Calculated properties

Within vdW-DF2, BuPO3H2 adsorbed on bare Cu(111) (coverage 0.67 per nm², intact) (remark: the same calculation in r2SCAN+rVV10 missed its lab check) is found to have an adsorption energy (negative if bound) of -0.82 eV.
Within rev-vdW-DF2//r2SCAN+rVV10, CH2 adsorbed on amorphous Al2O3 with 7.2 OH per nm² (coverage 0.90 per nm², intact) (remark: not checked against measurements; one small patch, and a learned potential made the glass; the surface is metastable, as it has a lower form; at best metastable, as a reacted form is lower in r2SCAN+rVV10; a bond of the surface opens) is found to have an adsorption energy (negative if bound) of -2.64 eV.
trisilylamine adsorbed on a free monolayer of MoS2, with one top S in 16 missing (coverage 0.72 per nm², intact) was studied in ωB97M-V//r2SCAN+rVV10 (remark: not checked against measurements), where its adsorption energy (negative if bound) equals -0.65 eV.
Within ωB97M-V//r2SCAN+rVV10, HF adsorbed on GaN(0001), with three F for every four top Ga atoms (coverage 0.95 per nm², intact) (remark: not checked against measurements; partly dissociated, with a bond stretched by over 18%; the slab has an unscreened polarization field; a bond of the surface opens) is found to have an adsorption energy (negative if bound) of -1.17 eV.
Within RPBE-D3//r2SCAN+rVV10, Cl2 on OH-terminated hexagonal La2O3(0001) with 10.0 OH per square nanometre (coverage 0.83 per nm², intact) (remark: not checked against measurements; one of several forms of this termination; the surface is metastable, as it has a lower form; at best metastable, as a reacted form is lower in r2SCAN+rVV10; a bond of the surface opens) is found to have an adsorption energy (negative if bound) of -0.84 eV.
atomic I adsorbed on Si-terminated Mo3Si(110) precovered with 8.9 Si per nm² (1.35 nm² cell) was studied in optB88-vdW//rev-vdW-DF2 (remark: the same calculation in rev-vdW-DF2 missed its lab check on clean surfaces), where its adsorption energy (negative if bound) equals -2.50 eV and its change in adsorption energy from the clean surface (positive if weaker) equals 0.05 eV.
Within RPBE-D3//r2SCAN+rVV10, SF6/Si(110):H, with each top-layer Si bonded to a single H (coverage 0.80 per nm², intact) (remark: not checked against measurements) is found to have an adsorption energy (negative if bound) of -0.14 eV.
InEt3 adsorbed on bare β-Ga2O3(010) (coverage 0.73 per nm², intact) was studied in HSE06-D3//r2SCAN+rVV10 (remark: not checked against measurements; partly dissociated, with a bond stretched by over 18%; the surface is metastable, as it has a lower form; at best metastable, as a reacted form is lower in r2SCAN+rVV10; a bond of the surface opens), where its adsorption energy (negative if bound) equals -2.57 eV.